Simulation summary

compound  space group  system  method  result
calcium magnesium chloride CaMgCl4  No. 88  (105)-oriented surface  r2SCAN+rVV10  surface energy γ 0.37 J m⁻²
Zn16O19H15F13  No. 1  -  DFT (r2SCAN)  bulk modulus B0 108 GPa